compound & symmetry & system & functional & hydrolysis energy (forming H$_2$Te) [eV per H₂O] \\
\hline
AgLi$_3$Te$_2$ & No. 63 & anion: Te & DFT (r2SCAN) & -0.01 \\